1. SrPdAgSi₂ (100) (I-4m2, tetragonal), slab thickness = 6.5 Å: hybrid DFT (HSE06) electron work function 3.87 eV
2. Ir₃Zn₇ (100) (C2/m, monoclinic), slab thickness = 6.7 Å: hybrid DFT (HSE06) electron work function 4.73 eV
3. tricopper silicide (111) (Pm-3m, cubic), slab thickness = 6.2 Å: HSE03 (remark: doubtful) electron work function 4.81 eV
4. ZrPdSn (010) (Pnma, orthorhombic), slab thickness = 6.8 Å: rev-vdW-DF2 electron work function 4.58 eV
5. CaRhP (I41md), (100) surface, 8.2 Å film: DFT (LDA) electron work function 3.12 eV
6. LaAu (001) (Pnma, orthorhombic), slab thickness = 11.8 Å: DFT (r2SCAN) electron work function 2.71 eV
7. CaMnFeSi₂ (100) (I-4m2, tetragonal), slab thickness = 5.8 Å: hybrid DFT (HSE06) electron work function 3.67 eV
8. Rh2In2Sn, (10-10) film, about 8 Å thick (on the ordered crystal's own axes), with Al for the outermost In: SOGGA electron work function 4.52 eV
9. ZnIr₂Sn₂ (11-20) (P-3m1, trigonal), slab thickness = 8.7 Å: hybrid DFT (HSE06) electron work function 4.67 eV
10. rhombohedral trinickel diselenide (0001) (R32, rhombohedral), slab thickness = 19.0 Å: DFT (PBEsol) electron work function 5.21 eV
11. Ti₂Rh (001) (I4/mmm, tetragonal), slab thickness = 9.7 Å: DFT (PBEsol) electron work function 4.16 eV
12. Ba₂InO₄ (001) (I4/mmm, tetragonal), slab thickness = 6.6 Å: DFT (PBEsol) electron work function 4.04 eV